Simulation summary

When Ni2Ga2Ge (space group P-3m1) is calculated with PBEsol, the ρ_calc is 8.02 g/cm3, the decomposition energy (negative if stable) is 34 meV atom⁻¹ and the electronic DOS g(EF) is 0.24 per eV per atom.
When InTe (space group I4/mcm) is calculated with HSEsol, the ρ_calc is 6.45 g/cm3 and the decomposition energy (negative if stable) is 71 meV atom⁻¹. As measured, InTe (I4/mcm) has a density of 6.29 g/cm³ (298 K).
When NaLiTe (space group Pnma) is calculated with r2SCAN+rVV10, the ρ_calc is 3.62 g/cm3, the decomposition energy (negative if stable) is -25 meV atom⁻¹ and the cohesive energy Ec is 2.92 eV atom⁻¹.
We ran r2SCAN on TbTh31 (space group Pm-3m) and found that its ρ_calc is 11.86 g/cm3, its decomposition energy (negative if stable) is 8 meV atom⁻¹ and its electronic DOS g(EF) is 1.19 per eV per atom.